gaseous AlMe2Cl, name: chlorodimethylaluminium (DMAC) | ωB97M-V//ωB97X-D3(BJ) | C 2p contribution to the hole orbital after ionisation without geometry relaxation: 67 % | Cl 3p contribution to the hole orbital after ionisation without geometry relaxation: 18 % | Al 3p contribution to the hole orbital after ionisation without geometry relaxation: 4 % | C 2s contribution to the hole orbital after ionisation without geometry relaxation: 4 % | H 1s contribution to the hole orbital after ionisation without geometry relaxation: 4 % | √⟨r²⟩ of the orbital emptied upon vertical ionization: 2.1 Å
gaseous Ru(allyl)(cod), name: (allyl)(1,5-cyclooctadiene)ruthenium | ωB97X-D3(BJ) | Hirshfeld charge of the ruthenium atom: 0.38 e | sum of Hirshfeld atomic charges over the allyl ligand: -0.21 e | Hirshfeld charge on the 1,5-cyclooctadiene ligand: -0.17 e | Hirshfeld spin density on Ru: 0.96 | Hirshfeld spin population on the allyl ligand: 0.03 | Hirshfeld spin population on the 1,5-cyclooctadiene ligand: 0.02
surface reaction HI(ads) → H(ads) + I(ads) on Cu(111) | harmonic transition-state theory on r2SCAN+rVV10//rev-vdW-DF2 (remark: the same calculation in rev-vdW-DF2 missed its lab check on barriers; the path may rise further; only an estimate, as no saddle converged) | lg(k_fwd/s⁻¹) at 200 °C: 12.3 | lg(k_fwd/s⁻¹) at 300 °C: 12.3 | lg(k_fwd/s⁻¹) at 400 °C: 12.3 | 300 °C reverse rate constant per site at unit coverages, log10(k/s⁻¹): -3.1 | log10 of the reaction probability per gas-surface collision at 300 °C: 0.0
InGaZnO4 (#10), Mn dopant on a Ga site, Ga and Zn ordered in rows, charge +2, spin 1, about Cs symmetry, nucleus: O with 1 Mn at 1.73 Å, 1 Ga at 2.04 Å and 1 Zn at 2.14 Å, 1.73 Å from the atom with the most spin, mean of 2 alike | r2SCAN on HSE06 geometries | nuclear quadrupole coupling constant of ¹⁷O: 6.80 MHz | net unpaired spin inside the atomic Voronoi polyhedron: 0.035 electrons
amorphous SiO2 with 4.1 OH per nm², reaction [C2HN3]H* + RuO4 → [C2HN3]ORuO2(OH)* at a full inhibitor layer of 1,2,4-triazole (bound by triazole + OH* → C2H2N3* + H2O; 3.4 per nm²), less one molecule per cell,, 1.45 nm² cell | r2SCAN+rVV10 (remark: not checked against measurements; one patch of a glass that a learned potential made; the slab has a lower form) | reaction energy with the products still adsorbed, referenced to the separated reactants: -1.83 eV
4H-SiC (#186), Mo dopant on a Si site, on the 2a site with 4 C neighbours at a mean 1.88 Å | r2SCAN with HSE06 band edges (remark: such peaks were too low in GaN) | PL band maximum ħω_max for radiative capture of a CBM electron in charge state +1: 1.47 eV
C–C bond cleavage in C2* to give 2 C* on Ru(10-11) | rev-vdW-DF2 | breaking C–C bond length in the transition state: 1.90 Å | modulus of the imaginary harmonic frequency of the transition structure on a rigid slab: 277 1/cm | total net Bader charge of the adsorbed species in the TS geometry: -1.17 e | ZPE correction to E_a,fwd: -0.04 eV
zincblende Si0.5Ge0.5 (#216), C interstitial, an ordered alloy, charge +1, spin 1/2, about C2v symmetry, nucleus: Si with 4 Ge at 2.38 to 2.40 Å, 6.94 Å from the atom with the most spin, mean of 4 alike | PBEsol on HSE06 geometries (remark: sensitive to the k-mesh) | net unpaired spin inside the atomic Voronoi polyhedron: 0.002 electrons
ZrCl4 on clean Si(100)-p(2×2) with buckled dimers, coverage 0.85 per nm², intact | r2SCAN+rVV10 (remark: partly dissociated, with a bond stretched by over 18%; at best metastable, as a reacted form is lower in r2SCAN+rVV10) | energy cost of deforming the surface to its adsorbed geometry: 0.93 eV | distortion energy of the adsorbate, E_dist,ads: 3.86 eV | adsorbate-slab interaction energy, excluding deformation energies: -6.61 eV | nonlocal dispersion component of E_ads: -0.40 eV | change in zero-point energy upon adsorption: 0.02 eV | maximum adsorbate vibrational wavenumber (harmonic approximation): 447 1/cm
V_O defect in amorphous In-Zn oxide, In/Zn = 1/2, 156-atom sample no. 7 | HSE06 (relaxed in HSE06) (remark: a learned potential made the glass; not checked against measurements) | percolation barrier for migration, referenced to the deepest site, charge +2: 1.21 eV
a 2-atom Pt cluster on bare α-Al2O3(0001), lowest form found, unreacted with the surface | DFT-PBEsol (remark: the same calculation in r2SCAN+rVV10 missed its lab check; the program warned about an electronic state; the flat form isn't level) | per-atom atomization energy of the supported cluster, to free atoms and the bare surface: 3.55 eV
single gas-phase pair of neutral As and La atoms, lowest electronic state found, head-on collision, by centre-of-mass energy | scalar-relativistic LDA (remark: not checked against measurements) | classical turning point at 1000 eV: 0.673 Å | classical turning point at 3000 eV: 0.4754 Å
CF4 adsorbed on the fluorinated wurtzite ZnO(10-10) surface with a surface F density of 11.9 nm⁻², coverage 0.75 per nm², intact | rev-vdW-DF2//r2SCAN+rVV10 (remark: not checked against measurements; the surface is metastable, as it has a lower form) | E_ads (negative for stable adsorption): -0.19 eV
gas-phase reaction GaCl2(O2CH) → GaHCl2 + CO2 | ωB97M(2)//PBE0-D3(BJ) (remark: not checked against measurements) | ΔH‡ (298 K), one step: 165.7 kJ/mol
subsurface interstitial P under the Al-terminated RuAl(100) surface, 1.4 P atoms/nm², most stable site 2.15 to 4.3 Å deep | rev-vdW-DF2 (remark: this method missed its lab check on pure metals; metastable, as a structure with a displaced host atom lies over 1 eV lower) | formation energy of absorbed P from gas-phase PH3 with 3/2 H2(g) as by-product (negative means exothermic): 2.62 eV | relative energy vs. surface P: 4.05 eV
surface reaction CH2_ads → CH_ads + H_ads on single-crystal Mo(110) | rev-vdW-DF2 (remark: not checked against measurements) | reaction energy E_rxn, non-interacting separate adsorbates: -0.77 eV
gas-phase reaction TaCl4Br → TaCl4 + Br | a collision-limit estimate on ωB97M(2)//PBE0-D3(BJ) (remark: not checked against measurements) | log10 of the upper-bound first-order rate constant (s⁻¹) in the high-pressure limit at 200 °C: -14.7 | log10 of the upper-bound first-order rate constant (s⁻¹) in the high-pressure limit at 300 °C: -9.2 | log10 of the upper-bound first-order rate constant (s⁻¹) in the high-pressure limit at 400 °C: -5.4
aqueous Si(GeH3)(OH)2-GeH3 + H2F3⁻ reaction (Si–Ge cleavage, SiGe cluster model), 3 further explicit waters, etchant at 1 mol/L, associative path | LC-ωPBE-D3(BJ)/SMD//B3LYP-D4 (remark: this method missed its lab check) | Gibbs free energy of association of the separated reactants into the reactant complex at 25 °C: 16.2 kJ/mol | first transition-state free energy with respect to infinitely separated reactants (silicon–fluorine bond formation and hydrogen transfer, 25 °C): 51.7 kJ/mol | G(first intermediate, adduct) − G(separated reactants) at 25 °C: 29.8 kJ/mol | G(TS2, 2 H transfers) − G(separated reactants) at 25 °C: 42.4 kJ/mol | free energy of intermediate 2 (an adduct) with respect to the isolated reactants at 25 °C: 40.1 kJ/mol | ΔG(separated reactants → Si-Ge cleavage TS3) at 25 °C: 58.7 kJ/mol
rutile TiO2 with 4 Ta for Ti and 1 Ti vacancy in 16 formula units, lowest arrangement found, stress-free, space group F222, the ideal rutile cell's axes a ≤ b | r2SCAN+rVV10 (remark: not checked against measurements; the rutile cell can't hold a distortion that may lower it) | lattice constant a: 4.642 Å | unit cell parameter b: 4.642 Å | lattice constant c: 2.969 Å | cell volume per formula unit: 31.98 Å3 | maximum lattice angle deviation from 90°: 0.4 degrees
a-In–Ga–Zn–O with cation ratio In:Ga:Zn = 2:1:3, In atom (bonded to 5 O; 2.67 Å from the defect) at interstitial H (charge +1; as a hydroxyl; nearest metals Zn at 2.5 Å, In at 2.7 Å, In at 2.7 Å, In at 2.7 Å and Zn at 2.9 Å) | LAK on r2SCAN geometries (remark: such values missed their lab check, which had only other elements; a learned potential made the glass; includes a lasting rearrangement of the glass) | ¹¹⁵In NQCC (C_Q): -289 MHz
initially clean NiSi(010) (Pnma setting, b the shortest axis) after adsorption of 7.1 H/nm², 1.13 nm² cell | r2SCAN+rVV10 (remark: a rebuilt layer, which a real surface needn't reach; the starting surface has a lower form) | Q_Bader (mean) of added H bound to 1 Si: -0.67 e | mean length of the H-Si bonds formed by added H with Si coordination number 1: 1.495 Å
rutile GeO2 (#136), Cu dopant on a Ge site, charge -1, spin 1, about D2h symmetry, nucleus: Cu with 6 O at 1.94 to 1.96 Å, part of the defect and with the most spin | DFT-HSE06 (remark: not checked against measurements) | ⁶³Cu NQCC (eQV_zz/h): -12.0 MHz | electric field gradient asymmetry parameter: 0.40
a-In–Ga–Zn–O with cation ratio In:Ga:Zn = 4:1:1, O atom (bonded to 2 In and 1 Ga; 3.53 Å from the defect) at an O vacancy holding one H (charge +1; as H on metal; the missing O was bonded to 1 In and 2 Ga; nearest metals Ga at 1.8 Å, In at 2.3 Å, Ga at 2.7 Å, In at 3.6 Å and In at 3.6 Å) | DFT-r2SCAN (remark: not checked against measurements; a learned potential made the glass; without the cell's charged background, about 0.2 eV higher per unit of positive charge; with the core hole its sign may differ) | initial-state O 1s core-level binding energy shift relative to the O average in the defect-free film: -0.38 eV | initial-state O 1s core-level binding energy shift relative to the same atom in the defect-free structure: -0.05 eV
HfVSi (#129), r2SCAN structure | DFT-HSE06 | G/A (ballistic) across (001): 0.299 ×10¹⁵ S/m² | G/A (ballistic) across (100): 0.543 ×10¹⁵ S/m² | G/A (ballistic) across (110): 0.473 ×10¹⁵ S/m² | G/A (ballistic) across (101): 0.498 ×10¹⁵ S/m² | G/A (ballistic) across (111): 0.466 ×10¹⁵ S/m²
NH2/NH-terminated β-Si3N4(0001) (6.0 and 6.0 nm⁻², respectively), recoil ejection of NH2 from the surface, kick along the outward normal to the group NH2 as a whole, which has 1 N-Si bond to the surface and whose N lies 0.86 Å below the highest atom, 1.50 nm² cell at 0 K | RPBE on r2SCAN geometries (remark: not checked against measurements) | unrelaxed removal energy of neutral NH2 (all atoms fixed): 4.37 eV
HfAl2O5 glass, reaction Al-O + H2O → Al-OH + H-O of one molecule with one Al-O bond, at one 1.73 Å bond picked for a low transition state and for a low product, with the attacked Al bonded to 4 O, and the leaving O to 3 Al at angles of 116° and 125° to the bond | r2SCAN on r2SCAN+rVV10 geometries (remark: the same calculation in r2SCAN+rVV10 missed its lab check on reaction energies; a learned potential made the glass; other bonds change too; the search is unsure in glasses with a metal; the molecule falls apart with next to no barrier; the attacked bond doesn't fully break) | product-state energy with the free molecule plus empty glass as the zero of energy (negative = more stable): -0.65 eV
amorphous oxide of In and Ga in the atomic ratio 1:2, O atom (bonded to 3 In and 1 Ga; 3.31 Å from the defect) at an O vacancy (charge +2; the missing O was bonded to 2 In and 1 Ga; nearest metals Ga at 2.1 Å, In at 2.4 Å, In at 2.7 Å, Ga at 3.0 Å and Ga at 3.4 Å) | LAK on r2SCAN geometries (remark: such values missed their lab check; a learned potential made the glass) | ¹⁷O quadrupole coupling constant (C_Q): 2.78 MHz
hexagonal CdS, Sn dopant on a Cd site | r2SCAN+rVV10 with HSE06 band edges (remark: a charge may not be stable) | zero-phonon line for hole capture in charge state +1: 1.33 eV | reorganisation energy λ for hole capture by a centre of charge +1: 0.69 eV | mean energy of the phonons coupled to hole capture by a centre of charge +1: 32 meV | Huang–Rhys factor S (lower bound, hole capture, q = +1): 21.7 | classical barrier for nonradiative hole capture in charge state +1: 0.15 eV | full width at half maximum of the emission band at 300 K for hole capture at charge +1: 0.47 eV
In2O3 in the amorphous phase, In atom (neighbours O at 2.06, 2.08, 2.11 and 2.16 Å; nearest metal In at 3.32 Å; 4.98 Å from the defect) at an O vacancy (charge +1; the missing O was bonded to 4 In; nearest metals In at 2.0 Å, In at 2.2 Å, In at 2.3 Å, In at 2.7 Å and In at 3.4 Å) | HSE06 on r2SCAN geometries (remark: a learned potential made the glass; it may ionize in a larger cell; this form is never the stable one in HSE06) | s-orbital spin population in the atom's PAW sphere: 0.005 electrons | p spin population ρ_p inside the atom's PAW sphere: 0.002 electrons | spin-up minus spin-down d occupation in the atom's PAW sphere: 0.000 electrons
amorphous In-Ga oxide (In:Ga = 3:1), Ga atom (with a share of the trapped electrons; neighbours O at 1.86, 1.88 and 1.94 Å; nearest metal In at 2.66 Å; 1.47 Å from the defect) at an O vacancy (charge 0; the missing O was bonded to 3 In and 1 Ga; nearest metals Ga at 1.5 Å, In at 1.8 Å, In at 2.4 Å, In at 3.3 Å and Ga at 3.3 Å) | LAK ΔSCF on r2SCAN geometries (remark: not checked against measurements; a learned potential made the glass) | Ga 2p core-level binding energy shift relative to the Ga average in the defect-free film: -0.39 eV
monoclinic (P21/c) Hf0.5Zr0.5O2 with Y on 6.25% of the cation sites and F on 3.12% of the anion sites, stress-free, one quasi-random Hf15Zr15Y2O62F2 cell | DFT-HSE06 (remark: not checked against measurements) | shortest axis of the pseudocubic unit cell: 5.168 Å | length of the middle pseudocubic axis: 5.198 Å | longest cell edge in the pseudocubic setting: 5.332 Å
tungsten in place of an titanium atom in amorphous Ti35Al15N50, mean over sites | DFT-r2SCAN (remark: not checked against measurements; a learned potential made the glass) | substitutional defect formation energy (bulk W and bulk Ti reservoirs): 2.96 eV